First-principles data

crystal  symmetry  system  method  remark  result
Th3P4-type La3S4  -  C_S, 1 out of 16  r2SCAN+SOC  doubtful: the average over energy may be far from the value at the Fermi level itself, and can even change the other way  density of states within about 0.4 eV of the Fermi level 0.555 states/eV per atom
SrCa2LaNi8  R3m  -  PBEsol  -  density of states within about 0.4 eV of the Fermi level 0.763 states/eV per atom; energy of mixing from Ca3LaNi8 and Sr3LaNi8 in the R3m structure 4.077 meV/atom
CuSnBaSe3  -  (001)-cut slab, about 9 Å thick, orientation given in the ordered crystal's axes, with tellurium in place of the outermost selenium  N12-SX  -  density of states within about 0.2 eV of the Fermi level 0.191 states/eV per atom
GaS  R-3m  Rh_Ga, 1 out of 14  r2SCAN+rVV10  -  lattice constant a 3.609 Å; lattice constant c 22.97 Å; mean distance from the doped site to its 4 nearest neighbours 2.343 Å; change in volume per atom -0.071 %
HfY5N6  C2/m  V_Y^× (site 1 of 3), 36-atom supercell, referenced to the pure elements  HSE06  doubtful: it includes the strain energy of another functional's geometry  defect formation energy 4.6 eV
AuAg2S2  I4/mmm  (101) surface, 7.2 Å film  HSE06  -  work function 5.8 eV
TlLiCl4  C2/m  two-dimensional crystal, 2-layer  HSE06+D3  doubtful  hole mass (harmonic mean over directions) 1.506 m_e
AlAgZr2 (100)  I4/mmm  8.6 Å thick  EAM (force field)  -  surface energy 1.4 J/m²